Computed values

Mg3MnN3 (space group P-3) / PBEsol+DMFT / largest persistent d-electron local moment in the paramagnet: 2.126 μB / highest instantaneous on-site magnetic moment of the d electrons: 2.546 μB
YRhF₆ (space group R3̄, rhombohedral) / PBEsol+DMFT / largest persistent d-electron local moment in the paramagnet: 0.016 μB / highest instantaneous on-site magnetic moment of the d electrons: 0.781 μB
CsVS₂ (space group C2/c, monoclinic) / PBEsol+DMFT / largest persistent d-electron local moment in the paramagnet: 0.839 μB / highest instantaneous on-site magnetic moment of the d electrons: 1.851 μB / quasiparticle mass enhancement: 2.090
Cr23C6-type Co₂₀Al₃B₆, N_B defect, sublattice concentration 1/6 / PBEsol+DMFT / largest persistent d-electron local moment in the paramagnet: 0.592 μB / highest instantaneous on-site magnetic moment of the d electrons: 1.541 μB
M'-yttrium orthotantalate (space group P2/c, monoclinic), Cu_Ta defect, sublattice concentration 1/4 / PBEsol+DMFT / largest persistent d-electron local moment in the paramagnet: 0.019 μB / highest instantaneous on-site magnetic moment of the d electrons: 0.934 μB
L12 TaCo3 (space group Pm-3m), Sb substituting for Ta, 12.5% Sb / PBEsol+DMFT / largest persistent d-electron local moment in the paramagnet: 0.232 μB / highest instantaneous on-site magnetic moment of the d electrons: 1.448 μB
Mn₂RuC₆N₆ (space group P3̄1m, trigonal), neutral Ru_Mn defect, cell size N_atoms = 30 / PBEsol+DMFT / largest persistent d-electron local moment in the paramagnet: 4.848 μB / highest instantaneous on-site magnetic moment of the d electrons: 4.864 μB
ZrIr2Ni (space group P4/mmm), Hf substituting for Zr, 25% Hf / PBEsol+DMFT / largest persistent d-electron local moment in the paramagnet: 0.134 μB / highest instantaneous on-site magnetic moment of the d electrons: 1.064 μB
MnAl (manganese aluminum) (space group Pm3̄m, cubic), As_Al defect, sublattice concentration 1/16 / PBEsol+DMFT / largest persistent d-electron local moment in the paramagnet: 2.477 μB / highest instantaneous on-site magnetic moment of the d electrons: 2.919 μB
trirutile-type nickel(II) antimonate(100), 4.7 Å thick film / PBEsol+DMFT / largest persistent d-electron local moment in the paramagnet: 1.888 μB / highest instantaneous on-site magnetic moment of the d electrons: 1.922 μB
ZrNi₅As (space group P4/mmm, tetragonal) / PBEsol+DMFT / largest persistent d-electron local moment in the paramagnet: 0.045 μB / highest instantaneous on-site magnetic moment of the d electrons: 1.022 μB
Cu₂TiTe₃ (space group P2₁/m, monoclinic), atomically thin sheet, 1L nanosheet / PBEsol+DMFT / largest persistent d-electron local moment in the paramagnet: 0.147 μB / highest instantaneous on-site magnetic moment of the d electrons: 1.592 μB
hcp Co (space group P63/mmc), Ti substituting for Co, 6.25% Ti / PBEsol+DMFT / largest persistent d-electron local moment in the paramagnet: 0.649 μB / highest instantaneous on-site magnetic moment of the d electrons: 1.613 μB
Cs₂Ag₂TiS₄ (space group P4₂/mcm, tetragonal), Zr_Ti defect, sublattice concentration 1/4 / PBEsol+DMFT / largest persistent d-electron local moment in the paramagnet: 0.067 μB / highest instantaneous on-site magnetic moment of the d electrons: 1.474 μB
CrTi₂ZrN₄ (space group R3m, rhombohedral), C_N defect (next to 3 Cr and 3 Ti), sublattice concentration 1/16 / PBEsol+DMFT / largest persistent d-electron local moment in the paramagnet: 2.247 μB / highest instantaneous on-site magnetic moment of the d electrons: 2.642 μB
HfNi2As2 (space group P-3m1), (11-20) surface, 3.9 Å film / PBEsol+DMFT / largest persistent d-electron local moment in the paramagnet: 0.166 μB / highest instantaneous on-site magnetic moment of the d electrons: 1.016 μB / quasiparticle mass enhancement: 1.430